Computed values

Co6AlAgCu6 (Pm) by DFT (LDA) (remark: doubtful: it includes the strain energy of another functional's geometry) => ΔHf 0.08 eV per atom
KTi3O6 (P21/m) by DFT (LDA) (remark: doubtful: it includes the strain energy of another functional's geometry) => ΔHf -3.30 eV per atom
Au13Cu3 (Amm2), neutral Au vacancy (site 5 of 7), 32-atom cell by DFT (r2SCAN) => average displacement of first-nearest-neighbor atoms away from the defect site -0.065 angstrom, displacement d_max of the most displaced host atom 0.254 angstrom
Np2O2IBr (Imma) by rMS-RPBEl => maximum local spin moment 3.926 μ_B
CdNa2Se4Si (I-42m) by DFT (PBEsol) => directionally averaged hole effective mass (harmonic mean) 0.875 m₀, Hill-averaged shear modulus GH 12.55 GPa, E_VRH 32.99 GPa, second-order elastic constant C11 39.51 GPa, second-order elastic constant C12 25.18 GPa
P3SSe4Y8 (R-3m), neutral Y monovacancy (next to 2 P, 1 S and 3 Se), relative to the pure elements, supercell of 32 atoms by DFT (r2SCAN) => formation energy 2.35 eV
Ag2HgGeSe3Te (Cm), (010) surface, 8.4 Å film by hybrid DFT (HSE06) => conduction band minimum below the vacuum level 4.26 eV
OSbSe, 2D form by mBEEF => VBM depth below vacuum 5.33 eV
Co3Zn (R-3m), (11-20) surface, film thickness 7.5 Å by hybrid DFT (HSE06) (remark: doubtful: it includes the strain energy of another functional's geometry) => E_surf 1.68 J m⁻²
chalcopyrite GeP2Zn (I-42d), substitutional Cu on the Zn site, on 1 of 10 sublattice sites by BEEF-vdW => calculated largest eigenvalue gap in the neighborhood of the Fermi level 1.194 eV, calculated electronic gap between occupied and empty levels 0.000 eV [observed: undoped GeP2Zn (chalcopyrite, I-42d): band gap = 2.2 eV (298 K)]
BaO6RuV (P312), (11-20) surface, film thickness 5.1 Å by hybrid DFT (HSE06) (remark: not the ground state) => net magnetic moment μ 0.11 μ_B/atom
CaMg8Y3 (P3m1), Ti substituting for Y (next to 3 Ca, 12 Mg and 1 Y), 1 in 9 by r2SCAN+D3(BJ)-ATM (remark: doubtful) => net μ_spin per cell 2.093 μ_B
Sr3LaFe4O12 (Im-3m), neutral La-on-Sr antisite, 40-atom cell by HSEsol => net μ_spin per cell 35 μ_B, maximum local spin moment 3.806 μ_B
Zr3SnTe8 (P63mc), neutral Ar interstitial, 24-atom cell, from the pure elements by DFT (r2SCAN) => formation energy 1.94 eV
MoSi4Ti3 (Cmc2_1), neutral Ti-on-Mo antisite defect, relative to the pure elements, supercell of 32 atoms by DFT (PBEsol) => formation energy -1.12 eV
MgLa2Co2 (Immm) by AM05 => calculated VBM–CBM gap 0.00 eV